DFT results

Co(C2H4)* → Co* + C2H4* on the Co(0001) surface was studied in rev-vdW-DF2 (remark: the saddle has no imaginary mode on a rigid slab), where its d(Co–C) at the transition state for the bond being cleaved equals 2.86 Å, its Q_ads^TS (Bader, net) equals -0.28 e and its ZPE(TS) − ZPE(reactant state) equals -0.05 eV. the gas-phase dissociative ionization e⁻ + GeMe2I → GeMeI⁺ + CH3 + 2 e⁻ was studied in PBE0-D3(BJ)//ωB97X-D3(BJ) (remark: not checked against measurements), where its Eth (thermochemical, 0 K) equals 10.12 eV. the gas-phase dissociative electron attachment e⁻ + SnCl(OEt) → SnCl + OEt⁻ was studied in B2GP-PLYP-D3(BJ)//ωB97X-D3(BJ) (remark: not checked against measurements), where its Eth (thermochemical, 0 K) equals 1.91 eV. the reaction SiF3* → SiF2* + F* on Si-terminated TaSi2(10-12) was studied in optB88-vdW//rev-vdW-DF2 (remark: not checked against measurements), where its reaction energy E_rxn, non-interacting separate adsorbates equals 0.43 eV. Within rev-vdW-DF2, Ga on B's site in free-standing monolayer h-BN (remark: depends on the cell's size; not checked against measurements) is found to have a charge-neutral formation energy, solid Ga and α-B references of 4.25 eV. Within HSE06, interstitial aluminum (Al_i) in AlN (charge 0, spin 1/2, about Cs symmetry, nucleus: N with 4 Al at 1.87 to 1.89 Å, 1.89 Å from the atom with the most spin) is found to have a ¹⁴N A-tensor eigenvalue of smallest magnitude of 23.1 MHz, an intermediate-magnitude principal value of the ¹⁴N hyperfine tensor of 23.4 MHz, a largest-magnitude principal component of the nitrogen-14 hyperfine interaction of 29.0 MHz and a core polarisation term of the ¹⁴N isotropic HFCC of -1.40 MHz. Within a collision-limit estimate on r²SCAN-D4//PBE0-D3(BJ), the gas-phase reaction ZnMe(OtBu) → ZnMe + OtBu (remark: not checked against measurements) is found to have a maximum possible log10 k∞ at 200 °C, k∞ in s⁻¹ of -21.2, a maximum possible log10 k∞ at 300 °C, k∞ in s⁻¹ of -14.3 and a maximum possible log10 k∞ at 400 °C, k∞ in s⁻¹ of -9.4. Slip by 1/2[1-11] on (110) in RhAl (Pm-3m) (under 3% tensile strain along the plane's normal, counting the work against that constant stress) was studied in LDA on r²SCAN geometries (remark: not checked against measurements), where its GSFE at full slip (normal relaxation only) equals 987 mJ/m². Within optB88-vdW//r²SCAN+rVV10, the reaction O-H* + RuCpEt(CO)2 → O-RuEt(CO)2* + CpH (RuCpEt(CO)2 = dicarbonyl(cyclopentadienyl)(ethyl)ruthenium) on model SiOCH: methylated a-SiO2, 2.8 Si-CH3 nm⁻², 1.4 OH nm⁻² (lateral cell area: 1.45 nm²) (remark: not checked against measurements; one patch of a glass that a learned potential made; the slab may have a lower form) is found to have a reaction energy from the separated reactants to the adsorbed products of -0.14 eV, a reaction energy from the separated reactants to the separated products of 0.94 eV and an E_des of the gaseous product of 1.09 eV. Within r²SCAN+rVV10, the reaction O-H* + Hf(MeCp)2Me2 → O-Hf(MeCp)2Me* + CH4 (Hf(MeCp)2Me2 = dimethylbis(methylcyclopentadienyl)hafnium) on amorphous HfO2 surface bearing 6.7 OH groups per nm² (lateral cell area: 1.19 nm²) (remark: this method missed its lab check on barriers; a higher saddle may lie on the way; an approximate top, which may be no true saddle; crowded by its periodic images; one patch of a glass that a learned potential made) is found to have an energy barrier with respect to the adsorbed state of 0.90 eV. Within r2SCAN, LaB2C2 (P4/mbm) (geometry optimized at the r²SCAN level) is found to have a ballistic conductance per unit area across the (001) plane of 0.334 ×10¹⁵ S/m², a ballistic conductance per unit area across the (100) plane of 0.479 ×10¹⁵ S/m², a ballistic conductance per unit area across the (110) plane of 0.483 ×10¹⁵ S/m², a ballistic conductance per unit area across the (101) plane of 0.391 ×10¹⁵ S/m² and a ballistic conductance per unit area across the (111) plane of 0.411 ×10¹⁵ S/m². the reaction 1/2 [NiCl2]2(g) + H2(g) → Ni(s) + 2 HCl(g) was studied in r²SCAN+rVV10//rev-vdW-DF2 (remark: this method missed its lab check, putting depositions too far uphill), where its reaction energy (electronic) equals -0.52 eV, its reaction free energy ΔG(T = 200 °C, pi = 1 bar for each gas) equals -0.69 eV, its reaction free energy ΔG(T = 300 °C, pi = 1 bar for each gas) equals -0.73 eV and its reaction free energy ΔG(T = 400 °C, pi = 1 bar for each gas) equals -0.77 eV. Within r²SCAN+rVV10, Ca-Hf co-doped wurtzite AlN with 16.7% Ca and 16.7% Hf on the cation sites ((0001) film, -3% biaxial strain, one Al32Ca8Hf8N48 SQS) is found to have a mean Z* of Al normal to the c axis of 2.61 e, a Z*33(Al), mean, with axis 3 along c of 2.72 e, a mean Z* of Ca normal to the c axis of 2.23 e, a Z*33(Ca), mean, with axis 3 along c of 2.22 e, a mean Z* of Hf normal to the c axis of 3.55 e and a Z*33(Hf), mean, with axis 3 along c of 3.69 e. CH2C(CH)OH adsorbed on the Ir (111) facet was studied in rev-vdW-DF2, where its net Bader charge of the adsorbate equals -0.21 e, its ΔΦ_ads at an area of 1.03 nm² per adsorbate equals -0.58 eV and its largest harmonic frequency of the adsorbed species equals 3584 cm⁻¹. Within r²SCAN ΔSCF on r²SCAN+rVV10 geometries, a C atom (bonded to H and 2 N) of gaseous imidazole (gas phase, single molecule) is found to have an EB(C 1s) (E_vac = 0, calibrated to one experimental line) of 291.92 eV, a shift in C 1s core ionisation energy relative to carbon attached to 4 H in CH4 gas of 1.08 eV, a C 1s XPS shift due to initial-state effects, relative to C with 4 bonded H neighbors in CH4 vapor of 2.06 eV and a screening term in ΔEB(C 1s) relative to C bound to 4 H in CH4(g) of -0.98 eV. A Ga atom (bonded to 4 O; 3.72 Å from the defect) at interstitial H (charge -1; as H on metal; nearest metals Zn at 1.7 Å, Zn at 1.7 Å, Ga at 2.8 Å, Ga at 3.0 Å and Ga at 3.4 Å) in amorphous In-Ga-Zn-O (In:Ga:Zn = 1:3:2) was studied in r2SCAN (remark: not checked against measurements; a learned potential made the glass; usually not the lowest form at this charge; without the cell's charged background, about 0.2 eV higher per unit of positive charge; with the core hole its sign may differ), where its initial-state contribution to the Ga 1s binding energy shift from the average over Ga atoms in the defect-free film equals -0.06 eV and its initial-state ΔBE(Ga 1s) vs. the same atom without the defect equals 0.04 eV. interstitial Rh in amorphous Al2O3 (average of the lowest-energy sites of the cells) was studied in HSE06 on r²SCAN geometries (remark: not checked against measurements; a learned potential made the glass), where its (3+/2+) defect level above the top of the valence band equals 1.26 eV, its (2+/+) defect level above the top of the valence band equals 2.26 eV, its (+/0) defect level above the top of the valence band equals 3.42 eV and its (0/-) defect level above the top of the valence band equals 3.85 eV. Within r2SCAN, an In atom (bonded to 5 O and 1 H; to 6 O without the defect; 1.91 Å from the defect) at an O vacancy holding one H (charge +1; as H on metal; the missing O was bonded to 1 In and 3 Zn; nearest metals Zn at 1.9 Å, In at 1.9 Å, Zn at 2.0 Å, Zn at 3.1 Å and Zn at 3.2 Å) in low-density a-InGaZnO4 model with ρ = 4.75 g·cm⁻³ (remark: such values missed their lab check, which had only other elements; a learned potential made the glass) is found to have a C_Q(¹¹⁵In) of -122 MHz and a quadrupolar asymmetry parameter ηQ of 0.52. An H on metal at an O vacancy holding one H (charge -1; with two electrons trapped on metals) in amorphous Ga-Zn-O with Ga:Zn = 2:1 was studied in LAK on r²SCAN geometries (remark: such values missed their lab check, which had only other elements; a learned potential made the glass; some sites include a lasting rearrangement of the glass; most sites are probably less stable than at charge +1), where its average absolute value of C_Q(²H) across 6 sites equals 0.071 MHz, its ²H quadrupole coupling e²qQ/h (C_Q), smallest magnitude among 6 sites equals 0.051 MHz, its ²H quadrupole coupling e²qQ/h (C_Q), largest magnitude among 6 sites equals 0.095 MHz and its 1σ dispersion in the magnitude of C_Q (e²qQ/h) for ²H over 6 sites equals 0.017 MHz. the gas-phase dissociative electron attachment e⁻ + SiH3(hmds) → SiH3 + hmds⁻ (hmds: bis(trimethylsilyl)amido) was studied in PBE0-D3(BJ)//ωB97X-D3(BJ) (remark: not checked against measurements), where its Eth (thermochemical, 0 K) equals 1.95 eV. Within r²SCAN+rVV10, the noncentrosymmetric orthorhombic Pca2₁ polymorph of Hf0.5Zr0.5O2 ((011) film, +3% biaxial strain, one Hf16Zr16O64 SQS) is found to have a mean Born effective charge on Hf atoms of 5.24 e, a mean Born effective charge on Zr atoms of 5.32 e and a mean Born effective charge on O atoms of -2.64 e. Within ωB97M-V/SMD//B3LYP-D4, the cleavage of the Si–Ge bond by aqueous HF2⁻ in the SiH(GeH3)(SiH3)-GeH3 cluster model of SiGe (3 extra explicit H2O, [etchant] = 1 M, associative alternative to the lowest pathway found) (remark: this method missed its lab check; ωB97M-V's barriers for Ge and SiGe are far above those from measured etch rates) is found to have an overall free-energy barrier ΔG‡ (25 °C, largest climb from the reactants or any earlier minimum) of 112.9 kJ mol⁻¹. V_O with 2 added H near the a-Al2O3/a-InGaZnO4 interface (depth in a-Al2O3 = 5.1 Å, relative to interface 1) was studied in HSE06 (remark: one site in one model; a nearby site is lower; a lower state of another sort isn't counted; a lower structure may be missing; the passivant doesn't stay bonded at the defect; not checked against measurements), where its binding energy against dissociation into 2 free H atoms (positive = bound), at EF = EV of amorphous InGaZnO4 equals 9.96 eV and its energy released on binding 2 free H atoms, for EF at mid-gap of amorphous InGaZnO4 equals 7.33 eV. aqueous-phase silicon–nitrogen bond scission by H3PO4 in silicon oxynitride modeled as the Si(OSiH3)3-NHSiH3 cluster (3 additional explicit water molecules, 1 M etchant, associative mechanism) was studied in r²SCAN-D4/SMD//B3LYP-D4 (remark: this method missed its lab check; the change with temperature is unreliable; ωB97M-V's Si-N barriers are far below those from measured etch rates), where its common logarithm of the transition-state theory (TST) rate per bond per second in 1 molar etchant at 80 °C equals 2.5 and its common logarithm of the transition-state theory (TST) rate per bond per second in 1 molar etchant at 160 °C equals 2.4.